r²SCAN gives Te on As's site in Al8SbAs7 [F-43m] (an ordered alloy, on the 24g site with 4 Al neighbours at a mean 2.47 Å) a net atomic charge of Te from Bader analysis, defect charge state +1 of -1.48 e.